Computed values

At the r2SCAN level, FeIr<sub>7</sub> (Fm-3m, no. 225) shows a magnetic moment of 0.00 μB per atom. At the r2SCAN+U level, SrV<sub>2</sub>(PO<sub>4</sub>)<sub>2</sub>F<sub>2</sub> (P1, no. 1) shows a density of 3.77 g/cm3 and an energy above the convex hull of competing phases of 33 meV/atom. At the r2SCAN level, the (310) surface plane of Zr<sub>3</sub>Si (P4<sub>2</sub>/n, no. 86) shows a work function of 3.40 eV. At the r2SCAN level, the (010) surface plane of Rb<sub>2</sub>Pb<sub>4</sub>O<sub>7</sub> (P-1, no. 2) shows a surface energy σ of 0.31 J m-2. According to r2SCAN, La<sub>3</sub>Pd<sub>2</sub>In<sub>3</sub> (P-62m, no. 189) has a bulk modulus of 67 GPa. According to r2SCAN, HfAg<sub>3</sub> (Pmmn, no. 59) has a magnetic moment of 0.00 μB per atom. At the r2SCAN level, the (100) surface of Na2Zn2Si2O7 (Ama2) shows an IP of 5.69 eV. According to HSE06, Bi<sub>6</sub>ZrO<sub>12</sub> (R-3, no. 148) has a calculated VBM–CBM gap of 0.00 eV. According to r2SCAN+rVV10, Mn<sub>5</sub>C<sub>2</sub> (C2/c, no. 15) has a largest atomic magnetic moment of 2.96 μ_B, a net magnetization of 0.21 T, a Fermi-level spin polarization magnitude of 12 % and an energy change from FM to the most stable non-FM ordering of -98 meV per magnetic atom. According to Boltzmann equation in r2SCAN, La<sub>2</sub>AlTe (Cmcm, no. 63) has a relative coherence contribution to the lattice thermal conductivity at 300 K (BTE, r2SCAN) of 1.00 % and an average relative linewidth ⟨Γ/ω⟩ at 300 K from the r2SCAN phonon Boltzmann equation of 1.00 %. According to r2SCAN, Ca2SiSe4 (Pnma) has a r2SCAN-BTE κ<sub>l</sub> ∥ a at 300 K of 1.65 W/mK, a κ<sub>lat</sub>,b (300 K, BTE, r2SCAN) of 2.31 W/mK, a c-axis κ<sub>lat</sub> at 300 K from first-principles Boltzmann transport (r²SCAN) of 3.10 W/mK, a mean free path above which phonons carry half of the heat at 300 K (Boltzmann transport, r²SCAN) of 40.0 nm, an isotopically pure average lattice thermal conductivity at 300 K (r2SCAN, BTE) of 2.41 W/mK and a four-phonon scattering rate of heat-carrying phonons normalized to their total rate at 300 K (Boltzmann equation, r2SCAN functional) of 8.0 %. At the HSE06+D3 level, K4ZnAs2 (R-3m) shows a calculated direct gap E<sub>g</sub>^dir of 1.60 eV, a calculated band gap with SOC of 1.51 eV, a density of 2.58 g/cm3 and an energy above the convex hull of competing phases of 10 meV/atom. At the DD-RSH-CAM with spin-orbit coupling level, Ga<sub>2</sub>SiS (I-42d, no. 122) shows a calculated DD-RSH-CAM E<sub>g</sub>(min. direct) − E<sub>g</sub>(fundamental) of 0.18 eV. According to r2SCAN+rVV10, Na<sub>5</sub>Nd<sub>4</sub>Ge<sub>4</sub>O<sub>16</sub>F (I-4, no. 82) (remark: 4f moments left out) has a magnetic moment of 0.00 μB per atom. At the r2SCAN level, Ni<sub>5</sub>Ir (C2/m, no. 12) shows a bulk modulus of 236 GPa. According to AMSET without the carriers' screening of phonons (r2SCAN's bands fitted to HSE06's, with spin-orbit coupling), beta-NaFeO2-type cadmium germanium nitride has an electron mobility at 900 K (AMSET) of 64 cm2/V·s, an AMSET-calculated power factor (PF) at 900 K, maximised over electron concentration of 4.7 μW/(cm K²), a Seebeck coefficient calculated with AMSET at 900 K and an electron concentration of 10¹⁹ cm⁻³ of -219 μV K⁻¹, a peak n-type ZT at 900 K with an assumed lattice thermal conductivity of 0.32, a μ<sub>e</sub> (AMSET, 900 K, second-best axis) of 65 cm2/V·s and a polar optical phonon scattering rate of electrons in the pure crystal at 900 K of 125.6 per ps. According to r2SCAN+rVV10, the (132) surface plane of Na<sub>2</sub>NiO<sub>2</sub> (Cmc2<sub>1</sub>, no. 36) (spin-unpolarized) (remark: may be polar) has a surface energy σ of 1.26 J m-2. At the r2SCAN+U level, NiMnP2O7 (C2) shows a frequency of the softest optical mode at the Brillouin-zone center of 84 cm-1. According to PBEsol, Sc<sub>3</sub>HfN<sub>4</sub> (Cmmm, no. 65) has a ρ(300 K) of 9.7 μΩ·cm. According to r2SCAN, the (101) surface plane of PdTl<sub>2</sub> (I4/mcm, no. 140) has a surface energy σ of 0.53 J m-2. At the HSE06 level, 2H-zinc sulfide shows a calculated direct gap E<sub>g</sub>^dir of 3.50 eV. Experimentally, ZnS (P63mc) has a band gap of 3.91 eV (2H, 2 K, gap at Gamma). According to r2SCAN, the (105) surface plane of Y<sub>3</sub>As<sub>2</sub>Se (Immm, no. 71) has a surface energy σ of 0.88 J m-2. According to HSE06 with spin-orbit coupling where it matters, over all directions, YWN2 (P-1) (carriers: electrons) has a m<sub>e</sub>* of 0.40 m0. At the r2SCAN level, the (001) surface of Sc3AuO (I4/mcm) shows a surface energy σ of 1.62 J m-2.